Computed values

At the r²SCAN+D3(BJ)-ATM level, an Ag substitutional on Sn (Ag(Sn)) in cubic barium tin oxide (1 in every 7 substituted) shows a ΔE_sub of 7.18 eV.
According to r²SCAN, a Sc substitutional on Ta (Sc(Ta)) in L21 AlCo2Ta (1 in every 8 substituted) has a ΔE_sub of -0.02 eV.
At the SOGGA level, an Ag substitutional on Pd (Ag(Pd)) in monoclinic In4PdSr [P2_1/m, #11] (1 in every 4 substituted) (remark: doubtful: it includes the strain energy of another functional's geometry) shows a ΔE_sub of 1.03 eV.
According to r²SCAN+rVV10, a Cl substitutional on S (Cl(S)) (site 1 of 2) in monoclinic Ge4SSe3 [Pm, #6] (1 in every 4 substituted) has a ΔE_sub of 0.55 eV.
At the r²SCAN level, a Se substitutional on Sb (Se(Sb)) (next to 3 Cd and 1 Sb) in triclinic Tl2Cd3Sb3 [P-1, #2] (1 in every 12 substituted) (remark: doubtful: it includes the strain energy of another functional's geometry) shows a ΔE_sub of -0.24 eV.
At the r²SCAN+rVV10 level, a Bi substitutional on Sb (Bi(Sb)) (11-fold site) in rhombohedral Ru3Ti2Sb2 [R3m, #160] (1 in every 14 substituted) shows a ΔE_sub of 1.12 eV.
At the BLYP level, a Ni substitutional on Pb (Ni(Pb)) in rocksalt lead(II) selenide [Fm-3m, #225] (1 in every 16 substituted) (remark: doubtful: it includes the strain energy of another functional's geometry) shows a ΔE_sub of 1.74 eV.
According to optB88-vdW, a Pb substitutional on Mg (Pb(Mg)) in rhombohedral Cu2MgBa [R-3m, #166] (1 in every 8 substituted) (remark: doubtful: it includes the strain energy of another functional's geometry) has a ΔE_sub of 0.23 eV.
According to rev-vdW-DF2, a Pd substitutional on Ni (Pd(Ni)) in cubic ZnNiRhSc [F-43m, #216] (1 in every 8 substituted) (remark: doubtful: it includes the strain energy of another functional's geometry) has a ΔE_sub of -0.72 eV.
At the PBEsol level, a Na substitutional on Ca (Na(Ca)) (next to 8 In, 3 Pt and 2 Sn) in monoclinic SnIn3Pt2Ca2 [Cm, #8] (1 in every 8 substituted) shows a ΔE_sub of 1.28 eV.
At the r²SCAN level, a Sn substitutional on Pt (Sn(Pt)) in orthorhombic platinum silicide [Pnma, #62] (1 in every 16 substituted) shows a ΔE_sub of 4.31 eV.
According to PBEsol, a Hf substitutional on Sr (Hf(Sr)) in tetragonal Cu2Ca2Sr [P4/mbm, #127] (1 in every 6 substituted) has a ΔE_sub of 0.80 eV.
At the PET-OMat-S (machine-learned potential) level, Bi substituting for S (site 3 of 3) in CdS [R3m] (1 in 12) shows a ΔE_sub of 2.74 eV.
According to PBEsol, a Mo substitutional on vanadium (Mo(V)) in tetragonal AgVZr [P4/nmm, #129] (1 in every 8 substituted) has a ΔE_sub of -0.22 eV.
According to MACE-MPA-0+D3(BJ) (machine-learned potential), Sb substituting for P (site 1 of 2) in Al3PAs2 [Pm] (1 in 8) has a ΔE_sub of 1.19 eV.
According to BEEF-vdW, a Br substitutional on S (Br(S)) (site 3 of 4) in trigonal Sn5S8Se2 [P-3m1, #164] (1 in every 24 substituted) (remark: doubtful: it includes the strain energy of another functional's geometry) has a ΔE_sub of -0.03 eV.
According to r²SCAN+D3(BJ)-ATM+SOC, a Cd substitutional on Ag (Cd(Ag)) in cubic AgPt4La [F-43m, #216] (1 in every 4 substituted) has a ΔE_sub of -0.62 eV.
According to r²SCAN, a Br substitutional on Te (Br(Te)) (site 2 of 2) in rhombohedral Pt3Se4Te2 [R3, #146] (1 in every 8 substituted) (remark: doubtful: it includes the strain energy of another functional's geometry) has a ΔE_sub of 0.56 eV.
At the MACE-MPA-0 (machine-learned potential) level, Au substituting for Mg in MgCN2 [P63/mmc] (1 in 18) shows a ΔE_sub of 5.21 eV.
At the LDA level, a Ga substitutional on Ta (Ga(Ta)) in cubic KTO (1 in every 8 substituted) (remark: doubtful: it includes the strain energy of another functional's geometry) shows a ΔE_sub of 8.45 eV.
According to LDA, a Ta substitutional on Sn (Ta(Sn)) in hexagonal SnCu3 [P6_3/mmc, #194] (1 in every 6 substituted) (remark: doubtful: it includes the strain energy of another functional's geometry) has a ΔE_sub of 1.38 eV.
According to BEEF-vdW, an Al substitutional on Mg (Al(Mg)) (site 2 of 2) in tetragonal Mg4CaBa5 [P4/mmm, #123] (1 in every 16 substituted) (remark: doubtful: it includes the strain energy of another functional's geometry) has a ΔE_sub of -0.08 eV.
At the LDA level, a B substitutional on Ge (B(Ge)) in orthorhombic copper germanate (1 in every 8 substituted) (remark: not the ground state; doubtful: it includes the strain energy of another functional's geometry) shows a ΔE_sub of -0.90 eV.
According to HSE06+D3(BJ), a S substitutional on Se (S(Se)) (site 2 of 4) in trigonal Pt3TaSe8 [P-3m1, #164] (1 in every 24 substituted) (remark: doubtful: it includes the strain energy of another functional's geometry) has a ΔE_sub of -0.11 eV.